At the r2SCAN + SOC level, electrons in LuBi3O6 (R-3) shows a Seebeck coefficient at 600 K (doping 1e+18 per cm³) of -702 μV/K, a Seebeck coefficient at 600 K (doping 1e+19 per cm³) of -504 μV/K, a Seebeck coefficient at 600 K (doping 1e+20 per cm³) of -307 μV/K and a Seebeck coefficient at 600 K (doping 1e+21 per cm³) of -117 μV/K.
At the r2SCAN + SOC level, n-type conduction in Mg4P6N12Se (I-43m) shows a Seebeck coefficient at 600 K (doping 1e+18 per cm³) of -486 μV/K, a Seebeck coefficient at 600 K (doping 1e+19 per cm³) of -291 μV/K and a Seebeck coefficient at 600 K (doping 1e+20 per cm³) of -119 μV/K.
According to HSE06 + SOC, holes in SrGa2(P2O7)2 (P-1) (remark: The holes are so heavy that they may hop rather than move in bands, which the calculation assumes) has a Seebeck coefficient at 600 K (doping 1e+18 per cm³) of 780 μV/K, a Seebeck coefficient at 600 K (doping 1e+19 per cm³) of 582 μV/K, a Seebeck coefficient at 600 K (doping 1e+20 per cm³) of 384 μV/K and a Seebeck coefficient at 600 K (doping 1e+21 per cm³) of 189 μV/K.
According to r2SCAN + SOC, positive charge carriers (holes) in Ruddlesden-Popper strontium orthotitanate has a Seebeck coefficient at 600 K (doping 1e+18 per cm³) of 788 μV/K, a Seebeck coefficient at 600 K (doping 1e+19 per cm³) of 589 μV/K, a Seebeck coefficient at 600 K (doping 1e+20 per cm³) of 393 μV/K and a Seebeck coefficient at 600 K (doping 1e+21 per cm³) of 210 μV/K.
At the r2SCAN + SOC level, n-type conduction in InAsO3 (R3m) shows a Seebeck coefficient at 600 K (doping 1e+18 per cm³) of -493 μV/K, a Seebeck coefficient at 600 K (doping 1e+19 per cm³) of -298 μV/K and a Seebeck coefficient at 600 K (doping 1e+20 per cm³) of -124 μV/K.
At the r2SCAN + SOC level, n-type conduction in AlAgTeS (I212121) shows a Seebeck coefficient at 600 K (doping 1e+18 per cm³) of -397 μV/K, a Seebeck coefficient at 600 K (doping 1e+19 per cm³) of -208 μV/K and a Seebeck coefficient at 600 K (doping 1e+20 per cm³) of -71 μV/K.
At the HSE06 + SOC level, electrons in K4Na2TeO6 (P21/c) shows a Seebeck coefficient at 600 K (doping 1e+18 per cm³) of -479 μV/K, a Seebeck coefficient at 600 K (doping 1e+19 per cm³) of -284 μV/K and a Seebeck coefficient at 600 K (doping 1e+20 per cm³) of -114 μV/K.
According to HSE06 + SOC, n-type conduction in epsilon-silver vanadium oxide has a Seebeck coefficient at 600 K (doping 1e+18 per cm³) of -691 μV/K, a Seebeck coefficient at 600 K (doping 1e+19 per cm³) of -493 μV/K, a Seebeck coefficient at 600 K (doping 1e+20 per cm³) of -294 μV/K and a Seebeck coefficient at 600 K (doping 1e+21 per cm³) of -97 μV/K.